Simulation summary

We ran r2SCAN+rVV10 on a gain peak (mostly the N-C stretch of CH3 bonded to N; the lower in wavenumber of 2 such) in the infrared difference spectrum (after less before, reacting groups only, field normal to the surface, 20 cm-1 line width) of the step O-H* + Hf(NEtMe)4 → O-Hf(NEtMe)3* + HNEtMe on Si(100)-(2×1) with coadsorbed OH and H (one pair per dimer, all OH along one edge of the dimer row) (cell area 1.2 nm²) (remark: not checked against measurements; this method's intensities are noisy on Si and Ge, and weak ones by twofold or more; the product may have lower forms) and found that its IR intensity gained per cell (single-line equivalent at equal height) is 23 km/mol.
When a gain peak (mostly the O-H stretch of hydrogen-bonded OH bonded to Si; the higher in wavenumber of 2 such) in the infrared difference spectrum (after less before, reacting groups only, field normal to the surface, 20 cm-1 line width) of the step Hf-O-H* + SiCl4 → Hf-O-SiCl3* + HCl (earlier: HfCl4 binds at O-H and loses Cl as HCl, then H2O replaces the grafted group's Cl with OH, releasing HCl (three times)) on (101) surface of α-cristobalite SiO2 with 4.9 Q³ silanols/nm² (cell area 1.6 nm²) is calculated with r2SCAN+rVV10 (remark: not checked against measurements; the product may have lower forms), the IR intensity gained per cell (single-line equivalent at equal height) is 230 km/mol.